Computed values

At the r2SCAN+D3(BJ) level, a freestanding sheet of GaHO₂ shows a calculated smallest direct gap of 3.437 eV.